First-principles data

At the r2SCAN+rVV10 level, zinc succinate (space group C2/c) shows a magnetic moment of 0.00 μB per atom.